DFT results

formula & case & method & remark & energy of the segregated solute minus that of the solute on a substitutional site in bulk Ru [eV] \\
\hline
Mg at the [1-100](11-23) STGB in hcp Ru (tilt axis [1-100], boundary plane (11-23)) & solute swapped for a Ru atom 0.6 Å from the plane of the boundary, one per 0.83 nm² of boundary area & r2SCAN & this method missed its lab check & -0.92 \\